[r²SCAN] monoclinic ZrO2(010) sandwiched between TiN(001) electrodes, Ti atom (bonded to 5 N at 2.05 to 2.16 Å; 2.1 Å from the defect's centre; in the electrode's outer plane) at an O vacancy (2.0 Å into the monoclinic ZrO2(010) from the electrode's outer plane) in a stack (remark: one small model of the interface; the stack has a lower, rebuilt form; the stack's own moments are left out): Bader charge on Ti in the ground state = 1.52 e
[HSE06-D3(BJ)//r²SCAN+rVV10] clean Ge(001)-2×1, strained by −3.0% in its plane, neutral Sn atom on Ge's site, 1.20 nm² cell (remark: r2SCAN+rVV10 missed its lab check; includes a rearrangement of the surface): third-layer segregation energy under a dimer row, referenced to the ninth layer, negative if favourable = -0.10 eV, layer-9-to-layer-4 segregation energy, beneath-dimer-row position, negative values favour segregation = 0.10 eV
[r²SCAN+rVV10] stannous oxide (SnO) (No. 129), litharge structure, in tension along [001], other stresses relaxed: volumetric strain at a tensile strain of 13.8% = 12.2 %, volumetric strain at a tensile strain of 15% = 13.3 %, volumetric strain at a tensile strain of 17.5% = 15.6 %, volumetric strain at a tensile strain of 20% = 17.8 %
[transition-state theory on HSE06-D3(BJ)//r²SCAN+rVV10 with a ωB97M-V cluster correction] Ge(111), with one H on each top Ge atom, etch step (*Ge)GeHCl2 + HCl(g) → *GeH + GeHCl3(g) (HCl breaking the last Ge-Ge back bond), 1.25 nm² cell (remark: r2SCAN+rVV10 missed its lab check on barriers; a lower path may exist): base-10 logarithm of the reaction rate in s⁻¹ per unoccupied site, starting from the gaseous reactant at 1 Torr and 25 °C = -29.6, base-10 logarithm of the reaction rate in s⁻¹ per unoccupied site, starting from the gaseous reactant at 1 Torr and 250 °C = -15.7, base-10 logarithm of the reaction rate in s⁻¹ per unoccupied site, starting from the gaseous reactant at 1 Torr and 600 °C = -8.1, log₁₀ of the surface reaction rate constant k (s⁻¹) from the adsorbed state at 25 °C = -25.0, log₁₀ of the surface reaction rate constant k (s⁻¹) from the adsorbed state at 250 °C = -9.6, log₁₀ of the surface reaction rate constant k (s⁻¹) from the adsorbed state at 600 °C = -1.4